DFT results

* zircon-type hafnium orthosilicate, aluminum–vacancy complex (Al_Si–v_O), charge 0, Cs symmetry, local vibrational mode: the 2nd highest of 2, mainly a stretch of O-Al, in a phonon gap: DFT (r2SCAN) share of the mode's kinetic energy (on an O 1.72 Å from the defect's Al, the highest in share of 3 such) 0.54, share of the mode's kinetic energy (on the defect's Al) 0.13, share of the mode's kinetic energy (on an O 1.72 Å from the defect's Al, the 2nd highest in share of 3 such) 0.08, share of the mode's kinetic energy (on an O 1.72 Å from the defect's Al, the 3rd highest in share of 3 such) 0.07
* hydroxylated monoclinic ZrO2(001), with 7.5 bridging OH per nm², etch step *Zr + *OH + HF(g) + H2O(g) → *Zr-F + H2O(g) + H2O(g) (HF turning OH into H2O, with H2O as the proton's relay), 1.07 nm² cell: r²SCAN+rVV10 (remark: not checked against measurements; a better way to the gas may need less) desorption energy of both gaseous products 1.49 eV
* intermediate structure along the reaction coordinate for gas-phase NH3 addition to CrO2Cl2 yielding Cr(NH2O)(OH)Cl2, singlet, whose only reacting bonds are the old H-N and the new N-O: ωB97M-V//ωB97X-D3(BJ) (remark: not checked against measurements; spin-contaminated) enthalpy at 298 K relative to the separated reactants -5.0 kJ/mol
* h-BN (space group P63/mmc), C on B's site next to interstitial H, at the measured lattice, charge +1, spin 1/2, about C3v symmetry, nucleus: B with 3 N at 1.44 to 1.46 Å, 4.59 Å from the atom with the most spin, mean of 3 alike: hybrid DFT (HSE06) (remark: this charge is never the stable one) quadrupole coupling eQVzz/h of ¹¹B 3.70 MHz, field-gradient asymmetry η 0.12, net spin on the atom (in its Voronoi cell) 0.000 electrons, net p spin on the atom (in its PAW sphere) -0.001 electrons